Calculated properties

- rhombohedral V2Al7Be2RbO18 [R-3m, rhombohedral]: DFT-r2SCAN formation enthalpy -3.00 eV atom⁻¹
- orthorhombic Sc2BiSbO8 [Imm2, orthorhombic]: r2SCAN+rVV10 formation enthalpy -2.39 eV atom⁻¹
- monoclinic Hf2TeO6 [P21, monoclinic]: DFT-r2SCAN cell volume per atom 13.2 Å^3/atom
- Mg2SnTe2I2 [P-3m1]: r2SCAN+rVV10 formation enthalpy -0.85 eV atom⁻¹
- Li2Ba4Si4O12Te [I-42m], (100) surface: DFT-r2SCAN surface formation energy 0.76 J/m2
- orthorhombic AlBa2SbS5 [Pnma, orthorhombic]: HSEsol cell volume per atom 26.4 Å^3/atom
- monoclinic Zr9CsN12 [C2/m, monoclinic]: r2SCAN+rVV10 ρ 5.24 g cm⁻³, energy of cohesion 6.83 eV atom⁻¹, density of states at the Fermi energy 0.233 per eV per atom
- monoclinic TcNb7Cu2O20F [Cm, monoclinic]: r2SCANh theoretical Eg^dir 1.67 eV, ρ 5.94 g cm⁻³, energy above the convex hull of competing phases 68 meV atom⁻¹